| Formula | Case | Functional | Remark | Result |
|---|---|---|---|---|
| gaseous TaI3⁻ | anion of: tantalum triiodide | ωB97M-V//ωB97X-D3(BJ) | - | lowest-energy spin multiplicity 4 |
| gaseous CoMe(CO)3 | name: tricarbonyl(methyl)cobalt | ωB97M-V//ωB97X-D3(BJ) | a ground state's spin is unsure | lowest-energy spin multiplicity 1 |
| gaseous NbI3 | name: niobium triiodide | ωB97M-V//ωB97X-D3(BJ) | - | lowest-energy spin multiplicity 3 |
| gaseous Fe(OAc)2 | - | ωB97M-V//PBE0-D3(BJ) | - | spin multiplicity 2S+1 of the electronic ground state 5 |
| gaseous RhF(OH) | name: fluoro(hydroxo)rhodium | ωB97M-V//ωB97X-D3(BJ) | - | lowest-energy spin multiplicity 4 |
| gaseous RhCp(C2Me2)⁺ | cation of: (2-butyne)(cyclopentadienyl)rhodium | ωB97M-V//ωB97X-D3(BJ) | - | lowest-energy spin multiplicity 2 |
| gaseous MoO2(OH)⁺ | cation of: hydroxodioxomolybdenum | ωB97M-V//ωB97X-D3(BJ) | - | lowest-energy spin multiplicity 1 |
| gaseous SiF(NHMe) | name: fluoro(methylamido)silicon | ωB97M-V//ωB97X-D3(BJ) | - | lowest-energy spin multiplicity 1 |
| gaseous Zr(OiPr)⁺ | cation of: isopropoxozirconium | ωB97M-V//ωB97X-D3(BJ) | - | lowest-energy spin multiplicity 3 |
| gaseous Mn(MeCp)(CO)3 | - | ωB97M-V//PBE0-D3(BJ) | - | spin multiplicity 2S+1 of the electronic ground state 1 |
| gaseous CrMe2⁻ | anion of: dimethylchromium | ωB97M-V//ωB97X-D3(BJ) | - | lowest-energy spin multiplicity 6 |
| gaseous V(nPr)4 | - | ωB97M-V//PBE0-D3(BJ) | - | spin multiplicity 2S+1 of the electronic ground state 2 |
| gaseous Mo(allyl)3 | name: tris(allyl)molybdenum | ωB97M-V//ωB97X-D3(BJ) | - | lowest-energy spin multiplicity 2 |
| gaseous Sn(SiH3)2 | name: bis(silyl)tin | ωB97M-V//ωB97X-D3(BJ) | - | lowest-energy spin multiplicity 1 |
| gaseous BF2(OH2)⁻ | in loosely held pieces, anion of: aquadifluoroboron | ωB97M-V//ωB97X-D3(BJ) | - | lowest-energy spin multiplicity 1 |
| gaseous TiCl(OEt) | name: chloro(ethoxo)titanium | ωB97M-V//ωB97X-D3(BJ) | - | lowest-energy spin multiplicity 3 |
| gaseous NMe⁺ | rearranged, cation of: methylnitrogen | ωB97M-V//ωB97X-D3(BJ) | - | lowest-energy spin multiplicity 2 |
| gaseous Pt(OAc)2 | - | ωB97M-V//PBE0-D3(BJ) | - | spin multiplicity 2S+1 of the electronic ground state 1 |
| gaseous WO(NH2)⁺ | cation of: amidooxotungsten | ωB97M-V//ωB97X-D3(BJ) | a ground state's spin is unsure | lowest-energy spin multiplicity 3 |
| gaseous LaH⁻ | anion of: lanthanum monohydride | ωB97M-V//ωB97X-D3(BJ) | - | lowest-energy spin multiplicity 2 |
| gaseous NbCl2⁺ | cation of: niobium dichloride | ωB97M-V//ωB97X-D3(BJ) | - | lowest-energy spin multiplicity 3 |
| gaseous Rh(hfac) | name: (hexafluoroacetylacetonato)rhodium | ωB97M-V//ωB97X-D3(BJ) | a ground state's spin is unsure | lowest-energy spin multiplicity 3 |
| gaseous ZrMe | - | ωB97M-V//PBE0-D3(BJ) | a ground state's spin is unsure | spin multiplicity 2S+1 of the electronic ground state 2 |
| gaseous NEt⁻ | anion of: ethylnitrene | ωB97M-V//ωB97X-D3(BJ) | - | lowest-energy spin multiplicity 2 |